formula, space group, method, remark, result, measured
Hf3CN2, Immm, DFT (r2SCAN), "metallic, and in good metals electrons carry most of the heat", κel at 300 K from the Wiedemann–Franz relation 58 W m-1 K-1; bulk/shear modulus ratio 1.41; longitudinal speed of sound 6.25 km/s; transverse acoustic velocity 3.77 km/s; mean sound velocity vm 4.17 km/s; TD 543 K; κ_min 1.5 W m-1 K-1, -
TaRhPt, Imm2, DFT (r2SCAN), -, E_f -0.66 eV per atom, -
Y2Al2Ge, Cmcm, DFT (r2SCAN), -, g(EF) 0.49 per eV per atom, -
type-V clathrate Si, P63/mmc, DFT (r2SCAN), -, electron effective mass m* 0.88 m_0, Si (phase not stated): electron mass 0.19 m_e (light electrons (smaller of two masses))
Pd3Zn8, C2/m, DFT (r2SCAN), -, shear modulus of elasticity 39.2 GPa; Young's modulus (Y) 107 GPa; Poisson's ratio 0.37; theoretical density 9.14 g/cm³; inverse volume compressibility 133 GPa; A^U 5.6, -
Ti5PtZn2, I4/mmm, DFT (r2SCAN), -, small-sphere absorption in water over the 400–700 nm range 15 μm²/μm³; small-sphere absorption in water over the 700–1350 nm range 4.8 μm²/μm³, -
TiVC, I-42d, DFT (r2SCAN), -, theoretical density 5.11 g/cm³, -
Li4PdHgSn2, P-4m2, DFT (r2SCAN), -, DOS at EF with SOC 0.25 per eV per atom, -